Calculated properties

Q: What does PBE+rVV10L give for A15 Ta3Si?
A: The density of states within about 0.2 eV of the Fermi level is 1.069 states/eV per atom.

Task: estimate the PBEsol result for B2AsSb (space group No. 160) (at a pressure of 8 GPa).
Answer: lowest optical phonon at the zone centre (negative if imaginary) 107.0 cm⁻¹, mean lattice thermal conductivity at 300 K 337.8 W/(m K), lattice thermal conductivity across the c axis at 300 K 391.4 W/(m K), lattice thermal conductivity along the c axis at 300 K 230.5 W/(m K) and mean lattice thermal conductivity at 300 K with a single isotope of each element 408.6 W/(m K)